DFT results

## Hf4S4Se6Zr, nanosheet
r2SCAN results
electron affinity: 5.1 eV

## BiCoLa4Sn (P2_1/m, #11), neutral Sn vacancy, 28-atom supercell
PBEsol results
remark: doubtful: it relaxed to a cell whose proportions differ from the given one's by over 8%
density of states within about 0.4 eV of the Fermi level: 0.838 states/eV per atom

## (001) MnO5Se2 surface (C2/c, #15), film thickness 12.7 Å
PBEsol+DMFT results
largest lasting moment of a d shell in the paramagnet: 4.862 μB
largest instantaneous moment of a d shell: 4.876 μB

## Mg3Pb4Se7 (C2/m, #12)
HSE06 results
volume: 26 Å³/atom

## ZrNbCN (Pmm2), Se substituting for N (next to 4 Nb and 2 Zr), 1 in 8
PBEsol results
substitution energy: 3.2 eV

## Ca2LaRuSr (P4/mmm, #123), neutral La vacancy, 30-atom supercell
r²SCAN+SOC results
density of states within about 0.4 eV of the Fermi level: 0.846 states/eV per atom

## (11-20) BeSe2TeZn2 surface (P3m1, #156), film thickness 6.0 Å
r²SCAN+D3(BJ) results
computed band gap: 2.2 eV

## Ga4Ge2Sc3 (P-62m, #189)
PBEsol results
energy of formation: -0.6 eV/atom